DFT results

[r²SCAN] Co2Pt3 (space group P-3m1): cell volume per atom = 13.9 Å³/atom
[r²SCAN] Ba5C2F2 (space group I4/mmm): cell volume per atom = 37.6 Å³/atom